{"compound": "MoSi2", "space_group": "I4/mmm", "system": "free-standing 0.78 nm thick (001) film, 6 atomic layers, both faces Si-terminated and cut 1.29 Å above the next Mo layer, with 9.7 H atoms/nm² adsorbed in an ordered layer on the top face, 300 K, current along [010]", "method": "PBEsol on rescaled r²SCAN geometries", "remark": "not checked against measurements; for the clean film: very sensitive to the Fermi level", "ballistic conductance relative to the clean film along the same crystal direction": 1.79}